crystal, case, functional, Zn–Br bond length [Å], Zn–OH2 bond length [Å]
aqueous [ZnBr₂(H₂O)₂] complex, "tetrahedral, singlet", B3LYP-D4/C-PCM with no outer waters, 2.383, 2.083